First-principles data

Q: What does rev-vdW-DF2 give for a 5-atom Cu cluster on bare monoclinic WO3(001) (lowest form found, unreacted with the surface) (remark: the same calculation in r2SCAN+rVV10 missed its lab check)?
A: The island binding energy per atom with respect to well-separated adatoms (> 0 if bound) is -0.45 eV, the detachment energy of one atom to an isolated adatom is -0.70 eV, the E$_{form}$ per atom (vs. bulk metal) is 0.91 eV, the E$_b$/n relative to isolated gas-phase atoms (positive = bound) is 2.69 eV and the fragmentation energy, N → 3 + 2 atoms, both fragments adsorbed is -0.19 eV.

Task: estimate the rev-vdW-DF2 result for a cluster of 3 titanium atoms on a (0001)-oriented 4H-SiC substrate passivated with one H per uppermost Si atom (most stable structure found, including reactions with the surface) (remark: the same calculation in r2SCAN+rVV10 missed its lab check; it reacts with the surface, and a lower structure may well be missing).
Answer: island binding energy per atom with respect to well-separated adatoms (> 0 if bound) 1.88 eV

Q: What does RPBE give for a 2-atom Fe cluster on Pt(111) (lowest form found, unreacted with the surface) (remark: the same calculation in r2SCAN+rVV10 missed its lab check)?
A: The island binding energy per atom with respect to well-separated adatoms (> 0 if bound) is -0.08 eV, the detachment energy of one atom to an isolated adatom is -0.15 eV, the E$_{form}$ per atom (vs. bulk metal) is 0.45 eV and the E$_b$/n relative to isolated gas-phase atoms (positive = bound) is 3.82 eV.

Q: What does rev-vdW-DF2 give for a 2-atom Sn cluster on monolayer WS2 (lowest form found, unreacted with the surface) (remark: the same calculation in r2SCAN+rVV10 missed its lab check)?
A: The island binding energy per atom with respect to well-separated adatoms (> 0 if bound) is 0.88 eV and the detachment energy of one atom to an isolated adatom is 1.77 eV.

Q: What does r2SCAN+rVV10 give for Re6 adsorbed on single-layer 1T-PtSe$_2$ (lowest-energy structure found, unreacted with the surface) (remark: this method missed its lab check; rests on an intact structure that is metastable against reacting with the surface)?
A: The island binding energy per atom with respect to well-separated adatoms (> 0 if bound) is 2.86 eV, the detachment energy of one atom to an isolated adatom is 5.27 eV, the E$_{form}$ per atom (vs. bulk metal) is 2.91 eV, the E$_b$/n relative to isolated gas-phase atoms (positive = bound) is 5.05 eV and the fragmentation energy, N → 3 + 3 atoms, both fragments adsorbed is 6.70 eV.

Q: What does DFT-PBEsol give for a 3-atom Re cluster on the bare RuAl(110) surface (lowest-energy structure found, unreacted with the surface) (remark: the same calculation in r2SCAN+rVV10 missed its lab check)?
A: The island binding energy per atom with respect to well-separated adatoms (> 0 if bound) is 0.39 eV, the detachment energy of one atom to an isolated adatom is 0.47 eV, the E$_{form}$ per atom (vs. bulk metal) is 1.88 eV and the E$_b$/n relative to isolated gas-phase atoms (positive = bound) is 6.90 eV.

Q: What does RPBE give for a 2-atom Pd cluster on Ir(111) (lowest form found, unreacted with the surface) (remark: the same calculation in r2SCAN+rVV10 missed its lab check)?
A: The island binding energy per atom with respect to well-separated adatoms (> 0 if bound) is 0.05 eV, the detachment energy of one atom to an isolated adatom is 0.10 eV and the E$_b$/n relative to isolated gas-phase atoms (positive = bound) is 2.99 eV.

Q: What does r2SCAN+rVV10 give for a supported 5-atom Al cluster on hydroxylated m-HfO$_2$($\bar{1}$11) bearing 2.3 terminal and 2.3 bridging OH groups per square nanometre (lowest-energy structure found, unreacted with the surface) (remark: this method missed its lab check)?
A: The island binding energy per atom with respect to well-separated adatoms (> 0 if bound) is 0.35 eV, the detachment energy of one atom to an isolated adatom is 0.58 eV, the E$_{form}$ per atom (vs. bulk metal) is 0.95 eV and the E$_b$/n relative to isolated gas-phase atoms (positive = bound) is 2.79 eV.